We ran r2SCAN meta-GGA on the 99Ru Mössbauer spectrum of MgTaRu2 (Fm-3m) and found that its δIS (Ru, rel. to Ru metal) is -0.17 mm/s and its Ru quadrupole interaction eQV_zz is 0.00 mm/s.